First-principles data

DFT-PBE run on In (indium) (space group R3̄m), (0001) facet, film thickness 9.8 Å finished: WF = 3.98 eV [lab value: In (I4/mmm): work function 4.2 eV]
DFT (LDA) run on CrNb2CN2 (space group Imm2), (010) surface, 8.6 Å film finished: WF = 3.69 eV
DFT-PBEsol run on (001)-oriented ε-FeSi-type nickel monosilicide surface, film thickness 6.8 Å finished: WF = 4.78 eV [lab value: NiSi (Pnma): work function 4.84 eV]
DFT-r2SCAN run on (010)-oriented TiGeSi surface (space group Imm2), film thickness 5.2 Å finished: WF = 4.20 eV